Calculations on HfVP (Pnma, #62) with DFT (r2SCAN) yield an average volume per atom of 14.8 A^3/atom.
Calculations on KHf2N3 (P63/mmc) with DFT (r2SCAN) yield an average volume per atom of 13.8 A^3/atom.
With DFT (r2SCAN), we obtain for ScCoC2 (P4/nmm, #129) a formation energy per atom of -0.35 eV per atom.
Calculations on Hf2S3 (C2/m, #12) with DFT (r2SCAN) yield a volumetric mass density of 7.61 g cm⁻³, a decomposition energy (negative if stable) of 5 meV/atom, an energy of cohesion of 6.08 eV per atom and a Fermi-level density of states of 0.40 per eV per atom.
With DFT (r2SCAN), we obtain for nitrogen in an interstitial position (N_i) in Ti3Si2 (P6322, #182) a N–host binding energy for a single guest atom of 4.14 eV, a partial atomic volume of a single added N atom of -2.2 Å³ and a ΔM_tot of the cell on adding one N atom of -0.79 μB.
Calculations on MgAlSbTe (Pmn21) with r2SCAN+rVV10 yield a formation energy per atom of -0.58 eV per atom.
With DFT (r2SCAN), we obtain for Ti2C (Fd-3m) a shear modulus μ of 81 GPa and a Young's modulus of 206 GPa.
With DFT (r2SCAN), we obtain for W4Co15 (P63/m) a formation energy per atom of 0.12 eV per atom.
With r2SCANh, we obtain for SrCa2MoO6 (P-1, #2) a total magnetic moment per atom of 0.00 Bohr magnetons per atom.
With DFT (r2SCAN), we obtain for the (2-1-11) Zn7Ga2 surface (P-31m, #162) an E_surf of 0.51 J/m2.
Calculations on Bi8Te3 (R-3m) with r2SCAN+D4 yield an average surface energy of the equilibrium crystal shape of 0.32 J/m2, a largest {hkl} Wulff area fraction of 47 %, a flatness of the minimum-surface-energy crystal shape of 2.24, a particle elongation (Gibbs–Wulff construction) of 1, a sphericity (Wulff construction) of 0.80 and a formation energy of a 5-nanometer particle of -0.016 eV per atom.
Calculations on NaSr23B8N24 (P4/mmm, #123) with DFT (r2SCAN) (remark: the magnetic order is undecided) yield a total magnetic moment per atom of 0.02 Bohr magnetons per atom.